Computed values

Within r²SCAN, Ag on Ti's site in rhombohedral BaTiO3 [R3m] (remark: the spin is unsure) is found to have an Ag site-projected magnetic moment inside the PAW augmentation sphere, defect charge -1 of 0.73 μB and an Ag site-projected magnetic moment inside the PAW augmentation sphere, defect charge -2 of 0.46 μB. Within r²SCAN, Ag on Nb's site in B-Nb2O5 [C2/c] (remark: the spin is unsure) is found to have an Ag site-projected magnetic moment inside the PAW augmentation sphere, defect charge +5 of 0.00 μB, an Ag site-projected magnetic moment inside the PAW augmentation sphere, defect charge +3 of 0.06 μB and an Ag site-projected magnetic moment inside the PAW augmentation sphere, defect charge -3 of 0.50 μB.